{"formula": "HfWO5", "sg": "Pmn21", "case": "-1% [100] uniaxial strain", "xc": "PBEsol", "volume [Å³/atom]": 14.1}